Simulation summary

LaRb₂SSbTe₃ in Pm / DFT (r2SCAN) / average distance from the Rb site to its first coordination shell: 3.598 Å